{"compound": "Cr1 N3 Sc2", "space_group": "I4/mmm", "method": "HSE", "remark": "not the ground state", "average volume per atom [Å³/atom]": 10.5}